Calculated properties

Q: What does DD-r2SCANH give for β-cristobalite O2Si in I-42d ((100) biaxial strain, ε = +2.4%)?
A: The theoretical band gap is 10.4 eV.
In the lab, unstrained O2Si (quartz, P3121) shows a band gap of 9.0 eV (approximate).